Computed values

r2SCAN+SOC gives cubic Pt4Al3GaGe4 (space group P-43m, No. 215) an energy of mixing ΔE_mix (reference states: PtAlGe and PtGaGe, both in space group F-43m) of -0.328 meV/atom.